Calculated properties

When hcp Ru (11-21)[1-100] symmetric tilt grain boundary containing W (X_Ru substitutional at the GB, distance to GB plane 0.7 Å, one X atom per 0.84 nm²) is calculated with r2SCAN (remark: this method missed its lab check), the segregation energy relative to a substitutional site in bulk Ru (negative = favorable segregation) is -0.15 eV.
We ran r2SCAN on r2SCAN+rVV10 geometries on the adsorbed product of the step O-H* + O-HfI3* → (O)2HfI2* + HI (earlier: HfI4 binds at O-H and loses I as HI) on SiO2 (amorphous, 4.1 surface OH per nm²) (surface coverage 0.69 nm⁻²) (remark: one small patch, and a learned potential made the glass; the surface is metastable, as it has a lower form; the product may have lower forms) and found that its change in the vacuum energy level from the adsorbate-free to the adsorbate-covered surface is 0.00 eV.
We ran rev-vdW-DF2 on the band of the Si-H stretch of SiH bonded to three Si (2 modes per cell) at the reacting site before the step O-H* + MoO2Cl2 → O-MoO2Cl* + HCl on OH/H-terminated Si(100)-(2×1) (one of each per dimer, all OH on the same side of the dimer row) (lateral cell size 1.2 nm²) and found that its ω_harm (intensity-weighted mean) is 2075 1/cm.
We ran scalar-relativistic ωB97M-V on an isolated system of one neutral copper atom and one neutral gallium atom (lowest-energy state found, with respect to the isolated atoms) (remark: not checked against measurements) and found that its energy relative to the separated atoms at R = 0.25 Å is 9295.0 eV, its energy relative to the separated atoms at R = 0.3 Å is 6071.4 eV, its energy relative to the separated atoms at R = 0.35 Å is 4104.5 eV, its energy relative to the separated atoms at R = 0.4 Å is 2761.3 eV, its energy relative to the separated atoms at R = 0.45 Å is 1918.8 eV and its energy relative to the separated atoms at R = 0.5 Å is 1380.2 eV.
When the gas-phase reaction TaHF4 → TaF3 + HF is calculated with transition-state theory on ωB97M(2)//PBE0-D3(BJ) (remark: not checked against measurements; the saddle lies below the separated products), the log10(k∞/s⁻¹) at 200 °C is -16.2, the log10(k∞/s⁻¹) at 300 °C is -11.0 and the log10(k∞/s⁻¹) at 400 °C is -7.3.
When the removal of one surface atom as CuCl2(g) on initially bare Cu(110), after adsorbing 2.8 Cl per nm² (0.72 nm² cell) is calculated with RPBE//r2SCAN+rVV10 (remark: not checked against measurements; an upper bound), the removal energy at the easiest site found, with any ligands taken from the surface is 3.17 eV.
When NH3 on Mo(110) precovered with 1.1 ethylbenzene molecules per nm² (1.75 nm² cell, PhEt: ethylbenzene) is calculated with rev-vdW-DF2 (remark: this method missed its lab check on clean surfaces), the energy of adsorption (negative = exothermic) is -1.02 eV.
When a Cr dopant on a Si site (Cr(Si)) in 3C-silicon carbide (neutral charge state, spin magnetic moment 2 μ_B) is calculated with PBEsol (partly with r2SCAN force constants) + T-matrix and Boltzmann transport (remark: the same calculation in r2SCAN missed its lab check; leaves out scattering by the defect's spin or reorientation; may not be converged in the phonon mesh; from a small supercell, whose images affect the defect strongly), the lattice thermal conductivity at 300 K for a defect concentration of 1 × 10¹⁷ cm⁻³ is 482 W/mK, the phonon thermal conductivity at 300 K and a defect density of 1 × 10¹⁸ cm⁻³ is 473 W/mK, the lattice thermal conductivity κ_l (300 K, 1e19 defects/cm³) is 416 W/mK, the lattice thermal conductivity κ_L (300 K, 1e20 defects/cm³) is 262 W/mK and the lattice thermal conductivity at 300 K for a defect concentration of 1 × 10²¹ cm⁻³ is 124 W/mK.
When interstitial N in wurtzite GaN (space group P63mc) (charge +1, spin 1, about Cs symmetry, nucleus: Ga with 4 N at 1.90 to 1.96 Å, 1.96 Å from the atom with the most spin, mean of 3 alike) is calculated with DD-PBE0 on HSE06 geometries (remark: the isotropic part lacks core polarization), the ⁶⁹Ga isotropic hyperfine coupling is 48.7 MHz and the axial hyperfine coupling constant b of ⁶⁹Ga (with A∥ = a + 2b) is 11.0 MHz.
We ran r2SCAN-D4//ωB97X-D3(BJ) on the gas-phase dissociation MoMeF4 → MoF4 + CH3 (remark: not checked against measurements) and found that its BDE at 0 K is 1.94 eV.
We ran HSE06 (partly with r2SCAN force constants) + T-matrix and Boltzmann transport on a N dopant on a Ge site (N(Ge)) in zinc blende Ge0.5Si0.5 (ordered structure, neutral defect with 1 unpaired electron, N relaxed off-site) (remark: the same calculation in r2SCAN missed its lab check; leaves out scattering by the defect's spin or reorientation; from a small supercell, whose images affect the defect strongly; the real, disordered material conducts heat much less well) and found that its defect density required to reduce the lattice thermal conductivity by 10% at 300 K is 3.6e+18 cm^-3 and its defect density required to reduce the lattice thermal conductivity by 50% at 300 K is 4.6e+19 cm^-3.
We ran r2SCAN on Ti-substituted Pbca Hf0.5Zr0.5O2 (antipolar orthorhombic), Ti/(all cations) = 6.25% (Hf15Zr15Ti2O64 SQS supercell, one configuration, matched to the polar phase's (001) plane at 0% biaxial strain, own lowest-energy orientation) (remark: not checked against measurements) and found that its shortest edge length of the pseudo-cubic unit cell is 5.004 Å, its intermediate edge length of the pseudocubic cell is 5.031 Å and its maximum pseudocubic lattice parameter is 5.265 Å.
We ran ωB97X-D3(BJ) on gaseous CuCp(thf) (name: (cyclopentadienyl)(tetrahydrofuran)copper) and found that its Cu Hirshfeld charge is 0.31 e, its net Hirshfeld charge on the C₅H₅ ligand is -0.48 e and its Hirshfeld charge on the tetrahydrofuran ligand is 0.16 e.
We ran r2SCAN on a-In-Ga-O (In:Ga = 2:1) containing an F_i defect (fluoride site at q = -1, bond lengths F–Ga 2.04 Å, F–In 2.41 and 2.49 Å, Fermi level at the CBM, relative to ½F2) (remark: a learned potential made the glass; not checked against measurements; one site in one model) and found that its energy of formation for charge state -1 is -2.92 eV.
We ran r2SCAN on the deformation-type intrinsic stacking fault (I2) on (0001) in a random hcp Ru0.833Pt0.167 alloy (no solute redistribution) (remark: rough) and found that its fault-normal expansion is 0.08 Å.
When the reaction Mo(NH3)Br2* → Mo(NH2)Br2* + H* on Mo/N-terminated β-Mo2N(001) is calculated with optB88-vdW//rev-vdW-DF2 (remark: this method puts whole depositions too far uphill), the reaction energy for separately adsorbed reactants and products is -0.25 eV.